Ga3Al3P2As4 (P3m1), Sn substituting for Al (next to 1 As and 3 P), 1 in 9 by GGA-PBEsol (remark: doubtful) -> substitution energy E_sub 1.6 eV
ordered Sn0.5Si0.5O2 (Pmn2_1) by GGA-PBE -> cell volume per atom 10 Å3/atom
ZrSSe (P3m1) by HSE06@PBE -> theoretical minimum direct band gap 2.277 eV
In2AlAs3 (I-4m2), (100) surface, 6.4 Å film by GGA-PBE -> electron affinity (EA) 4.6 eV
CuAl3 (C2/m), gallium-for-aluminum substitution (next to 8 Al and 4 Cu), 1 in 27 by r²SCAN -> density of states within about 0.4 eV of the Fermi energy 0.318 states/eV per atom
Pd3Pt3Si2Ge (Pm) by GGA-PBEsol -> density of states within about 0.4 eV of the Fermi energy 0.202 states/eV per atom, energy of mixing ΔE_mix (reference states: PdPtGe and PdPtSi, both in space group P1) -10.79 meV/atom
yttrium tantalate(010) (P2_1/c), 9.9 Å film by GGA-PBE -> electron affinity (EA) 3.5 eV
ReFe3 (P6_3/mmc) by PET-OMat-S (machine-learned potential) -> cell volume per atom 11 Å3/atom